DFT results

Hf<sub>0.5</sub>Zr<sub>0.5</sub>O<sub>2</sub> in the tetragonal P42/nmc phase with 3.12% anion-site N substitution and compensating vacancies on 1.56% of the O sites, lattice-matched to the polar phase's (111) plane under 0% biaxial strain, own minimum-energy orientation, cation disorder from a single Hf<sub>16</sub>Zr<sub>16</sub>O<sub>61</sub>N<sub>2</sub> SQS; HSE06 on r²SCAN+rVV10 geometries (remark: not checked against measurements); offset of the highest occupied level from that of the polar Pca2_1 film, aligned at the anions 0.14 eV; ΔE<sub>CBM</sub> vs polar Pca21 film (anion alignment) 0.67 eV
strontium-doped tetragonal HfO<sub>2</sub> (space group P42/nmc) with Sr on 6.25% of its cation sites and compensating vacancies on 3.12% of its O sites, lattice-matched to the polar phase's (111) plane under +2% biaxial strain, own minimum-energy orientation, cation disorder from a single Hf<sub>30</sub>Sr<sub>2</sub>O<sub>62</sub> SQS; HSE06 on r²SCAN+rVV10 geometries (remark: not checked against measurements; the polar phase is strongly distorted; the tetragonal cell is distorted, and is tetragonal only on average); offset of the highest occupied level from that of the polar Pca2_1 film, aligned at the anions 0.00 eV; ΔE<sub>CBM</sub> vs polar Pca21 film (anion alignment) 0.32 eV
Sr-doped monoclinic Hf<sub>0.5</sub>Zr<sub>0.5</sub>O<sub>2</sub> (P21/c) with Sr on 3.12% of cation sites and charge-compensating vacancies on 1.56% of O sites, lattice-matched to the polar phase's (001) plane under +2% biaxial strain, own minimum-energy orientation, cation disorder from a single Zr<sub>16</sub>Hf<sub>15</sub>SrO<sub>63</sub> SQS; HSE06 on r²SCAN+rVV10 geometries (remark: not checked against measurements); offset of the highest occupied level from that of the polar Pca2_1 film, aligned at the anions 0.03 eV; ΔE<sub>CBM</sub> vs polar Pca21 film (anion alignment) 0.34 eV
calcium-doped tetragonal Hf<sub>0.5</sub>Zr<sub>0.5</sub>O<sub>2</sub> (space group P42/nmc) with Ca on 6.25% of its cation sites and compensating vacancies on 3.12% of its O sites, lattice-matched to the polar phase's (001) plane under -2% biaxial strain, own minimum-energy orientation, cation disorder from a single Hf<sub>15</sub>Zr<sub>15</sub>Ca<sub>2</sub>O<sub>62</sub> SQS; HSE06 on r²SCAN+rVV10 geometries (remark: not checked against measurements; the tetragonal cell is distorted, and is tetragonal only on average); offset of the highest occupied level from that of the polar Pca2_1 film, aligned at the anions 0.05 eV; ΔE<sub>CBM</sub> vs polar Pca21 film (anion alignment) 0.41 eV
tetragonal (P42/nmc) ZrO2 with In on 6.25% of the cation sites and compensating vacancies on 1.56% of the O sites, clamped to the polar phase's (111) plane at -2% biaxial strain, in its own lowest orientation, one quasi-random Zr30In2O63 cell; HSE06 on r²SCAN+rVV10 geometries (remark: not checked against measurements); offset of the highest occupied level from that of the polar Pca2_1 film, aligned at the anions -0.07 eV; ΔE<sub>CBM</sub> vs polar Pca21 film (anion alignment) 0.24 eV
O-deficient orthorhombic Pca2_1 Hf<sub>0.5</sub>Zr<sub>0.5</sub>O<sub>2</sub> with uncompensated vacancies on 3.12% of the O sites, lattice-matched to the polar phase's (111) plane under 0% biaxial strain, own minimum-energy orientation, cation disorder from a single Hf<sub>16</sub>Zr<sub>16</sub>O<sub>62</sub> SQS; HSE06 on r²SCAN+rVV10 geometries (remark: not checked against measurements); offset of the highest occupied level from that of the polar Pca2_1 film, aligned at the anions 0.00 eV; ΔE<sub>CBM</sub> vs polar Pca21 film (anion alignment) 0.00 eV